Q: What does PBEsol give for the YScAu$_2$Ga$_2$ (11$\bar{2}$0) surface in P$\bar{3}$m1 (6.6 Å thick layer)?
A: The surface energy per unit area is 1.60 J m⁻².

Q: What does r²SCAN+SOC give for the (010) surface of BaAuSbSe3 in P21/m (8.1 Å film) (remark: doubtful: it includes the strain energy of another functional's geometry)?
A: The surface energy per unit area is 0.13 J m⁻².

Task: estimate the PET-OMat-S (machine-learned potential) result for the ZrCo$_2$Ni$_4$ (101) surface in I4/mmm (7.3 Å thick layer).
Answer: surface energy per unit area 2.23 J m⁻²

Task: estimate the HSE06 result for the (100) surface of CaIrNiP2 in I-4m2 (3.9 Å film) (remark: doubtful: it includes the strain energy of another functional's geometry).
Answer: surface energy per unit area 0.96 J m⁻²

Task: estimate the r2SCAN result for the In$_2$AlAs$_3$ (10$\bar{1}$0) surface in P6$_3$mc (10.9 Å thick layer).
Answer: surface energy per unit area 0.54 J m⁻²

Task: estimate the r²SCAN+SOC result for the ScAg$_4$ (110) surface in I4/m (13.8 Å thick layer) (remark: doubtful: it includes the strain energy of another functional's geometry).
Answer: surface energy per unit area 1.35 J m⁻²

Task: estimate the MACE-MPA-0 (machine-learned potential) result for the Sc$_2$S$_2$Se (100) surface in Immm (7.4 Å thick layer).
Answer: surface energy per unit area 0.87 J m⁻²

Q: What does r2SCAN give for the Sc$_4$TiN$_5$ (110) surface in I4/mmm (8.8 Å thick layer)?
A: The surface energy per unit area is 1.32 J m⁻².

Q: What does r²SCAN+SOC give for the W$_2$MoGe$_2$Si$_4$ (110) surface in I4mm (4.6 Å thick layer) (remark: doubtful: it includes the strain energy of another functional's geometry)?
A: The surface energy per unit area is 2.07 J m⁻².

Q: What does SevenNet-l3i5 (machine-learned potential) give for the Pt$_3$AuZn$_4$ (110) surface in P4/mmm (4.0 Å thick layer)?
A: The surface energy per unit area is 1.35 J m⁻².

Task: estimate the r²SCAN+D3(BJ)+SOC result for the SnBiSe$_3$ (010) surface in P2$_1$/m (8.1 Å thick layer) (remark: doubtful: it includes the strain energy of another functional's geometry).
Answer: surface energy per unit area 0.32 J m⁻²

Task: estimate the PBEsol result for the Pd$_2$Si (100) surface in P4/nmm (9.3 Å thick layer).
Answer: surface energy per unit area 1.51 J m⁻²

Task: estimate the optB86b-vdW result for the Ir$_2$Co$_2$NiAl$_5$ (110) surface in P2/m (10.6 Å thick layer) (remark: doubtful: it includes the strain energy of another functional's geometry).
Answer: surface energy per unit area 2.78 J m⁻²

Task: estimate the r2SCAN result for the CoNi$_2$InSb (11$\bar{2}$0) surface in P$\bar{6}$m2 (6.2 Å thick layer).
Answer: surface energy per unit area 1.25 J m⁻²

Q: What does MACE-MPA-0 (machine-learned potential) give for the (110) surface of WMo3 in Fm-3m (8.9 Å film)?
A: The surface energy per unit area is 2.90 J m⁻².

Task: estimate the PBEsol result for the Mg$_5$In$_6$Ga (001) surface in Immm (6.7 Å thick layer).
Answer: surface energy per unit area 0.70 J m⁻²